According to DFT-PBEsol, IrRhNi2 in I-4m2 has a second-order elastic constant C13 of 218.9 GPa, a second-order elastic constant C33 of 454.3 GPa, a second-order elastic constant C44 of 170.2 GPa, a νH of 0.298, a longitudinal wave velocity of the polycrystalline aggregate of 5.775 km s⁻¹ and a shear sound speed (polycrystalline) of 3.099 km s⁻¹.

At the DFT-r2SCAN level, Ge1 Ta1 V1 in P-62m, #189 shows a second-order elastic constant C13 of 137.9 GPa, a second-order elastic constant C33 of 282.8 GPa, a second-order elastic constant C44 of 133.1 GPa, a maximum local spin moment of 1.357 μ_B, a νH of 0.266 and a longitudinal wave velocity of the polycrystalline aggregate of 5.528 km s⁻¹.

At the PBEsol+D4 level, Mg2SeTe in R-3m shows a second-order elastic constant C13 of 34.66 GPa, a second-order elastic constant C33 of 107.6 GPa, a second-order elastic constant C44 of 41.90 GPa, a νH of 0.226, a longitudinal wave velocity of the polycrystalline aggregate of 4.869 km s⁻¹ and a shear sound speed (polycrystalline) of 2.898 km s⁻¹.

According to DFT-PBEsol, Co3 Fe5 Pd2 in P4/mmm, #123 has a second-order elastic constant C13 of 179.8 GPa, a second-order elastic constant C33 of 268.9 GPa, a second-order elastic constant C44 of 123.0 GPa, a maximum local spin moment of 3.048 μ_B, a νH of 0.314 and a longitudinal wave velocity of the polycrystalline aggregate of 5.802 km s⁻¹.